Computed values

We ran PBEsol on the (101) ThCr2Si2-type Fe$_{2}$BaAs$_{2}$ surface (film thickness 3.7 Å) (remark: doubtful) and found that its surface energy γ is 1.28 J/m².
We ran HSE06 on cubic SnSi$_{3}$Ge$_{4}$ (P-43m, cubic) and found that its calculated band-gap energy is 0.74 eV.
We ran rVV10 on a neutral Se vacancy (site 2 of 2) in trigonal Hg$_{6}$SSe$_{2}$Te$_{3}$ (P3m1, trigonal) (36-atom supercell) (remark: doubtful) and found that its net spin magnetic moment per cell is 0.222 Bohr magnetons and its largest local magnetic moment (spin contribution) is 0.037 Bohr magnetons.
We ran revPBE on monoclinic MoSnSeS$_{3}$ (Pm, monoclinic) and found that its average DOS within approximately ±0.4 eV of the Fermi level is 0.290 states/eV per atom.
When SnSiO4 (Pmn21) is calculated with PBEsol, the calculated band-gap energy is 1.98 eV.
We ran r²SCAN on a neutral Ta vacancy (next to 6 N) in trigonal Nb$_{2}$Ta$_{2}$CN$_{3}$ (P3m1, trigonal) (32-atom supercell) and found that its mean outward relaxation of the nearest neighbours around the defect is 0.092 Å and its maximum host-atom displacement is 0.150 Å.
We ran r²SCAN on Hf3ZrTi2N6 (Pm) (remark: doubtful: it includes the strain energy of another functional's geometry) and found that its mixing enthalpy with respect to P2/m HfTiN$_{2}$ and P2/m HfZrN$_{2}$ is 11.53 meV atom⁻¹.
We ran PBE+D3(BJ) on a C atom occupying a N lattice site in orthorhombic NaH$_{2}$N (Fddd, orthorhombic) (1 in every 8 substituted) and found that its calculated max. energy gap near E$_{F}$ is 1.427 eV and its calculated ε(lowest unoccupied) − ε(highest occupied) is 1.427 eV.
When a neutral Ge vacancy (site 1 of 4) in monoclinic Ge$_{2}$SiN$_{4}$ (Pm, monoclinic) (42-atom supercell) is calculated with PBE, the net spin magnetic moment per cell is 4 Bohr magnetons and the largest local magnetic moment (spin contribution) is 0.642 Bohr magnetons.
We ran PBE+D3(BJ) on the (001) rock salt LiF surface (film thickness 9.8 Å) and found that its surface energy γ is 0.68 J/m². Experimentally, LiF (Fm-3m) has a surface energy of 0.34 J/m² (single crystal, solid-vapour).
When a neutral Sc vacancy (site 2 of 2) in rhombohedral AlGaSc$_{2}$O$_{6}$ (R3, rhombohedral) (40-atom cell, chemical potentials of the pure elements) is calculated with SevenNet-l3i5+D3(BJ) (machine-learned potential), the formation enthalpy is 11.76 eV.
We ran PBE on hexagonal NbTaN$_{2}$ (P-6m2, hexagonal) and found that its lowest ω$_{opt}$(Γ) (< 0 if imaginary) is 112.9 cm^-1.
When a Pb atom occupying a Li lattice site (4-fold site) in tetragonal CdZnLi$_{2}$P$_{2}$ (P-4m2, tetragonal) (25% Pb substitution) is calculated with PBEsol, the calculated ε(lowest unoccupied) − ε(highest occupied) is 0.000 eV.
We ran PBEsol on the (100) monoclinic CoGe surface (film thickness 16.9 Å) and found that its average DOS within approximately ±0.2 eV of the Fermi level is 0.639 states/eV per atom.
We ran r²SCAN on the (11-20) trigonal PtSeTe surface (P3m1, trigonal) (film thickness 5.9 Å) (remark: doubtful: it includes the strain energy of another functional's geometry) and found that its surface energy γ is 0.78 J/m².
We ran PET-OMat-S+D3(BJ) (machine-learned potential) on GaAlNP (P3m1) and found that its lowest ω$_{opt}$(Γ) (< 0 if imaginary) is 108.6 cm^-1.
We ran PBEsol on the (0001) D019 GaFe$_{3}$ surface (film thickness 8.2 Å) and found that its magnetic moment per atom is 1.74 Bohr magnetons per atom.
When Cr substituting for Si in sillimanite (Al2SiO5) (Pnma) (1 in 4) is calculated with r²SCAN, the substitution energy is 3.93 eV.
We ran PBE on the (100) tetragonal PdCs$_{2}$I$_{6}$ surface (I4/mmm, tetragonal) (film thickness 9.2 Å) and found that its EA is 4.92 eV.
We ran PBEsol on monoclinic Zr$_{5}$CN$_{4}$ (C2/m, monoclinic) and found that its average DOS within approximately ±0.2 eV of the Fermi level is 0.303 states/eV per atom.
We ran r²SCAN+rVV10 on α-TiNI (Pmmn, orthorhombic) and found that its calculated band-gap energy is 0.00 eV.
We ran MACE-MPA-0 (machine-learned potential) on monoclinic Co$_{4}$ZrCaSi$_{4}$ (C2/m, monoclinic) and found that its lowest ω$_{opt}$(Γ) (< 0 if imaginary) is 110.8 cm^-1.
We ran PW91 on the (110) cubic MgTi surface (Pm-3m, cubic) (film thickness 7.1 Å) and found that its average DOS within approximately ±0.2 eV of the Fermi level is 1.722 states/eV per atom.
When the (11-20) rhombohedral B$_{2}$AsSb surface (R3m, rhombohedral) (film thickness 3.5 Å) is calculated with LDA, the valence band maximum below the vacuum level is 5.34 eV.